Formula; Symmetry; System; Theory; Remark; Result
reaction CoCp(CO)2(g) + 5 HCOOH(g) → Co(s) + 12 CO(g) + 15/2 H2(g); -; -; optB88-vdW//rev-vdW-DF2; this method missed its lab check, putting depositions too far uphill; "electronic contribution to the reaction energy 12.49 eV; thermodynamic driving force as ΔG of reaction at 200 °C, each gas at 1 bar 1.40 eV; thermodynamic driving force as ΔG of reaction at 300 °C, each gas at 1 bar -0.48 eV; thermodynamic driving force as ΔG of reaction at 400 °C, each gas at 1 bar -2.36 eV"
SrTiO3(001) (tetragonal, TiO2-terminated), starting from the bare surface, with 5.0 O per square nanometre exchanged for 2 F apiece; -; removal of one surface atom as TiF4(g), 1.21 nm² surface cell; HSE06//r2SCAN+rVV10; "not checked against measurements; a rebuilt layer, which a real surface needn't reach; an upper bound; the slab may be too thin"; removal energy of the most easily removed site found, with surface species providing any ligands 5.13 eV
Nb_5 adsorbed on TMS-functionalized α-cristobalite SiO2(101) (2.4 O-TMS and 2.4 OH groups per nm²); -; best structure from the search, no reaction with the substrate; r2SCAN+rVV10; "this method missed its lab check; an atom lies within the surface; may include a change of the surface itself; rests on an intact structure that is metastable against reacting with the surface"; "per-atom dissociation energy of the supported cluster into isolated adatoms 2.83 eV; detachment energy of one atom to an isolated adatom 4.04 eV"
aqueous-phase scission of the zirconium–oxygen bond in Zr(OH)3-OZr(OH)3 (a molecular model for ZrO2) by HF; -; no extra explicit H2O, [etchant] = 1 M, pathway where the new group coordinates to the metal first; B3LYP-D4/C-PCM; "this method missed its lab check; the metal has fewer neighbors than in many solids, so may react far more easily than its film; the metal may hold too few waters; ωB97M-V's barriers on metals are below measured ones; forms with a further bridge, which can be much lower, were left out"; Gibbs energy change at 25 °C on going from the structure at the foot of the ωB97M-V barrier to the one at its top 64.1 kJ/mol
HfZrO4; Pc; Ag on Hf's site, net spin 0 μB at charge -1 and 1 μB at charge -2; HISS; "the host also self-traps holes; such barriers missed their lab check, and real ones can be far lower"; "classical barrier for hole capture at charge state -2 (configuration-coordinate diagram) 0.24 eV; Marcus barrier for hole capture in charge state -2 0.15 eV"
bilayer of GaSe-type Ga2SSe (Se-Ga-Ga-S from the bottom) on ZrS2 in AbC AccA stacking; -; stacking listed bottom to top, anions in uppercase, layers strained to a common in-plane lattice constant; rev-vdW-DF2; "not checked against measurements; sensitive to the choice of valence shells"; vertical separation between the closest atomic planes of neighboring layers 3.066 Å
AlH2F(ads) on Ni2Al3(10-11) with Al termination; -; -; detailed balance with unit sticking on rev-vdW-DF2; this method missed its lab check on binding energies; "base-10 logarithm of the desorption rate constant in s⁻¹ at 200 °C -6.6; base-10 logarithm of the desorption rate constant in s⁻¹ at 300 °C -2.5; base-10 logarithm of the desorption rate constant in s⁻¹ at 400 °C 0.4"
(100)-oriented MnO with a clean surface; -; reaction Mn* + SiCl4(g) → [1 Si in Mn's place, with 2 Cl adsorbed]* + MnCl2(g) at a top Mn atom (originally bonded to 5 O), 1.35 nm² surface cell; r2SCAN+rVV10; not checked against measurements; ΔE_rxn of the conversion -1.89 eV
AlN(10-10) with all Al on-top sites singly occupied by OH and all N on-top sites by H; -; band of the Al-O stretch of OH bonded to Al and Mo (one mode per cell) at the reacting site after the step O-H* + MoO2Cl2 → O-MoO2Cl* + HCl, cell area 0.9 nm²; PBEsol; "not checked against measurements; the product may have lower forms; rough, from few k-points"; infrared intensity per cell, sum of the two in-plane polarizations 50 km/mol
gas-phase SiHCl3 activation by PtCl2(CO)2 through oxidative addition to yield PtH(SiCl3)Cl2(CO)2; -; -; transition-state theory with Eckart tunneling on PW6B95-D3(BJ)//ωB97X-D3(BJ); "the same calculation in ωB97M-V missed its lab check on rates; may be far slower at low pressure"; "base-10 logarithm of the limiting high-pressure rate constant k_∞ in cm³ molecule⁻¹ s⁻¹ at 100 °C -30.5; base-10 logarithm of the limiting high-pressure rate constant k_∞ in cm³ molecule⁻¹ s⁻¹ at 200 °C -27.2; base-10 logarithm of the limiting high-pressure rate constant k_∞ in cm³ molecule⁻¹ s⁻¹ at 300 °C -25.0; base-10 logarithm of the limiting high-pressure rate constant k_∞ in cm³ molecule⁻¹ s⁻¹ at 400 °C -23.5"
single O atom inserted into amorphous W4N; -; single cell, highest saddle along the lowest-barrier percolating path, neighbours W at 1.93, 1.95, 2.16, 2.19 Å, no ZPE; r2SCAN; "not checked against measurements; a site's energy may be too low, if the glass itself settled; a most stable site has a host atom moved to another place, and a lower one may have been missed; for H in metallic glasses such barriers are mostly above the measured ones; a learned potential made the glass"; activation barrier for diffusion 2.15 eV
aqueous-phase scission of the aluminum–oxygen bond in AlF2(H2O)-OAl(OH)2(H2O) (a molecular model for Al2O3) by H3PO4; -; microsolvated by 3 extra waters, 1 mol/L etchant, metal binds the entering ligand first; r2SCAN-D4/SMD//B3LYP-D4; "this method missed its lab check; the change with temperature is unreliable; the metal has fewer neighbors than in many solids, so may react far more easily than its film; the metal may hold too few waters; ωB97M-V's barriers on metals are below measured ones; forms with a further bridge, which can be much lower, were left out"; "decadic logarithm of the Eyring–Polanyi rate per bond in s⁻¹ at 80 °C with etchant at 1 mol dm⁻³ 7.1; decadic logarithm of the Eyring–Polanyi rate per bond in s⁻¹ at 160 °C with etchant at 1 mol dm⁻³ 8.2"
a Si dangling bond (backed by three C) near the interface of SiO2 on the polar faces of 4H-SiC; -; 0.8 Å into the 4H-SiC from interface 1, the Si face, (0001), of 4H-SiC against SiO2, total charge 0, reaction: Si-H + H′2 → Si-H′ + HH′; HSE06; "one path at one site in one model; an end point may not be fully relaxed; the reactants have a lower arrangement; the products have a lower arrangement; this method missed its lab check"; reaction energy, ΔE 0.00 eV
the gas-phase reaction CH3CH2NCH2 → CH2NCH2 + CH3; -; -; a collision-limit estimate on ωB97M-V//PBE0-D3(BJ) with Lindemann falloff; not checked against measurements; log10 of the upper limit to the rate constant in s⁻¹ at 300 °C in 100 Pa of N2 -11.4
the reaction Al(C2H5)2(EtCp)* → Al(C2H5)(EtCp)* + C2H5* on Al/Ru-terminated RuAl(110); -; -; harmonic transition-state theory on r2SCAN+rVV10//rev-vdW-DF2; "the same calculation in rev-vdW-DF2 missed its lab check on barriers; the slab's lower magnetic state isn't used"; log10 of the fraction of gas-phase collisions with the surface that lead to reaction at 300 °C 0.0
4H-SiC; -; Re(C) center, 4H structure, Re displaced from the quasi-cubic C site on relaxation, defect charge +1, 2 unpaired spins; r2SCAN; -; "d(Re–Si) for the 3 closest Si neighboring Re or its starting site 2.21 Å; longitudinal force constant between Re and each of the 3 nearest Si atoms neighboring it or its starting site 20.3 eV/Å²; minimum rhenium–carbon separation within the combined coordination environment of Re and its starting site 2.36 Å; stretching constant k(Re–C) for the nearest C among atoms neighboring Re or its starting site 4.2 eV/Å²; length of each of the 2nd through 3rd shortest Re–C contacts, counting neighbors of Re and of its unrelaxed position 2.39 Å; longitudinal force constant between Re and each of the 2nd to 3rd nearest C atoms neighboring it or its starting site 2.9 eV/Å²"
adlayer of CH3O on Al/Cu-terminated θ-CuAl2(101); -; surface cell area 1.41 nm²; r2SCAN+rVV10//rev-vdW-DF2; not checked against measurements; "mean formation energy per adsorbate at 0.7 per nm², referenced to CH4(g), H2O(g) and H2(g) -0.22 eV; mean formation energy per adsorbate at 7.1 per nm², referenced to CH4(g), H2O(g) and H2(g) -0.15 eV"
reaction NH* + O* → OH* + N* on Al/Cu-terminated η2-CuAl(001) (axes b < c < a); -; -; harmonic transition-state theory on r2SCAN+rVV10//rev-vdW-DF2; the same calculation in rev-vdW-DF2 missed its lab check on barriers; "log10(k_f/s⁻¹) at 200 °C, per site at unit coverages 0.2; log10(k_f/s⁻¹) at 300 °C, per site at unit coverages 2.4; log10(k_f/s⁻¹) at 400 °C, per site at unit coverages 3.9; log10(k_rev/s⁻¹) at 300 °C, per site at unit coverages 5.4"
amorphous Ga-Zn-O with Ga:Zn = 5:1; -; "O atom (bonded to 3 Ga; 2.79 Å from the defect) at an O vacancy (charge 0; the missing O was bonded to 3 Ga and 1 Zn; nearest metals Ga at 1.4 Å, Ga at 1.8 Å, Zn at 2.6 Å, Ga at 2.8 Å and Ga at 3.5 Å)"; HSE06 on r2SCAN geometries; "such values missed their lab check; a learned potential made the glass; includes a lasting rearrangement of the glass"; ¹⁷O quadrupolar coupling constant C_Q 6.36 MHz
amorphous Ga2O3 (a-Ga2O3); -; "Ga atom (bonded to 4 O; 4.00 Å from the defect) at interstitial H (charge +1; as a hydroxyl; nearest metals Ga at 2.3 Å, Ga at 2.3 Å, Ga at 2.5 Å, Ga at 2.5 Å and Ga at 3.1 Å)"; r2SCAN; "such values missed their lab check; a learned potential made the glass; the sign means little, as η is near 1"; "⁷¹Ga C_Q -13.9 MHz; EFG asymmetry parameter η 0.96"
cubic SrTiO3 (Pm-3m) containing 2.1×10²¹ cm⁻³ substitutional La on Sr sites (12.5% site fraction); -; periodic dopants in the neutral charge state, lattice vectors of the r2SCAN-relaxed undoped host; r2SCAN; "the same calculation in HSE06 missed its lab check; forms that distort the whole host were lower"; spin-orbit correction to the optical effective mass m*_opt in a rigid-band model of the pristine host at equal electron density 0.0 %
monoclinic ZrO2; P21/c; Ge on Zr's site next to Mg on Zr's site, in its lowest form at each charge; HSE06; "the pair may not be bound; its two charges lie on unlike sites or axes; not checked against measurements"; "(2-/4-) thermodynamic transition level above the valence band edge 4.12 eV; dε(-2/-4)/dP, referenced to the VBM 42 meV/GPa; pressure coefficient of the depth of the (-2/-4) charge transition level below the conduction band edge -46 meV/GPa"
reaction C2H6* → 2 CH3* on Sc/Si-terminated ScSi(010) (axes c < a < b); -; -; rev-vdW-DF2; not checked against measurements; energy change of the surface reaction, each species adsorbed on its own -0.08 eV
breakdown of W(C2H4)Br already adsorbed on tungsten (110) into WBr* and C2H4*; -; -; r2SCAN+rVV10//rev-vdW-DF2; the same calculation in rev-vdW-DF2 missed its lab check; forward activation barrier from the adsorbed reactant 1.57 eV
the reaction CH3CH2I* → CH2CH2I* + H* on Mo(110) precovered with 5.3 I per nm²; -; 1.12 nm² cell; optB88-vdW//rev-vdW-DF2; "the same calculation in rev-vdW-DF2 missed its lab check on clean surfaces' barriers; the barrier may be too high, as the path starts above the reactants' lowest state; the saddle is mainly another motion than the bond's breaking; further bonds break past the saddle"; forward activation barrier from the adsorbed reactant 0.54 eV
monoclinic Hf0.5Zr0.5O2, space group P21/c, with Sc on 6.25% and P on 6.25% of cation sites; -; 0 GPa, Hf14Zr14Sc2P2O64 quasirandom supercell, single configuration; LDA; not checked against measurements; "smallest pseudocubic lattice constant 5.096 Å; second-longest pseudocubic lattice parameter 5.108 Å; max(a_pc, b_pc, c_pc) 5.276 Å"
SnO2:Se (P42/mnm, 3.12% of the O sublattice, [Se] = 1.7×10²¹ cm⁻³); -; q = 0 dopants in a periodic supercell, undoped-host r2SCAN lattice parameters, site symmetry C_s, scalar-relativistic; TASK on r2SCAN geometries; "not checked against measurements; another form is close in energy, and other methods may prefer it"; "energy shift of the top of the valence band on doping, with the cores of the host atoms lined up -0.140 eV; Bloch character retained by the valence band edge 78 %; selenium character of the valence band edge 2.2 %; CBM shift upon doping, with host-core alignment 0.152 eV; spectral weight retained by the conduction band edge 94 %; projection of the CBM state onto Se 2.9 %"
Cl-doped amorphous Ga-Zn-O (one Cl_O, Ga:Zn = 1:2); -; O position with first-shell Ga at 1.86, 1.88 Å and Zn at 1.96 Å in the undefected host, E_F at the CB minimum, (1/2)Cl2 and (1/2)O2 as energy references; HSE06; "a learned potential made the glass; not checked against measurements; one site in one model; includes a lasting rearrangement of the glass"; "formation energy in charge state +1 2.40 eV; formation energy in charge state -1 3.17 eV"
splitting of surface-bound SiHCl3 into adsorbed SiCl3 and one hydrogen adatom on the silicon-terminated (112) face of tetragonal MoSi2 precovered with 16.9 fluorine atoms per square nanometer; -; surface cell area 1.24 nm²; harmonic transition-state theory on r2SCAN+rVV10//rev-vdW-DF2; "the same calculation in rev-vdW-DF2 missed its lab check on clean surfaces' barriers; the layer has a lower arrangement that the search missed; the surface itself rearranges; the layer rearranges into a higher form than its reference, and a lower one may exist; may include a further rebuilding of the surface; further bonds break past the saddle"; log10 of the probability of reaction per impinging gas molecule at 300 °C, provided the layer does not block it -32.8
chlorine-passivated Si(100)-2×1 surface with one chlorine atom on each dimer atom; -; "etch step (*Si)2SnCl2 + Cl2(g) → (*Si)SnCl3 + *SiCl (Cl2 breaking the Sn-Si back bond; once the site has reacted with 1 Cl2; Sn in place of the reacting Si atom), 1.18 nm² surface cell"; RPBE//r2SCAN+rVV10; "not checked against measurements; includes the strain of a crowded layer"; energy change on adsorption of the intact reactant (negative if bound) 0.10 eV
amorphous In-Ga-Zn-O (In:Ga:Zn = 3:2:1); -; "O atom (neighbours Ga at 2.08 Å (which has 4 O), In at 2.09 Å (5 O), In at 2.14 Å (5 O), In at 2.50 Å (6 O); 2.47 Å from the defect) at an O vacancy (charge +2; the missing O was bonded to 1 In, 1 Ga and 1 Zn; nearest metals Ga at 2.2 Å, In at 2.5 Å, Zn at 2.6 Å, In at 3.1 Å and Ga at 3.5 Å), broadening width 1 eV, energies corrected to reproduce the experimental peak in ZnO"; r2SCAN with half a core hole; "not checked against measurements; a learned potential made the glass"; "O K-edge absorption cross section at the 1st of 3 peaks 1.40 Mb; O K-edge XANES peak height (absolute cross section, 2nd of 3 peaks) 0.65 Mb; oxygen K-edge X-ray absorption cross section at peak 3 of 3 0.96 Mb"
anatase TiO2 (I41/amd) doped with F on 1.56% of the O sites (9.1×10²⁰ cm⁻³); -; neutral dopants arranged periodically, fixed undoped r2SCAN cell, without spin-orbit interaction; r2SCAN; the same calculation in HSE06 missed its lab check; "calculated band gap change of the undoped host at the same electron concentration in a jellium background 0.042 eV; optical mass of the pristine host at the same free-electron density with compensating jellium 0.880 m0; bare plasma energy of the jellium-doped host at the same electron density 1.20 eV"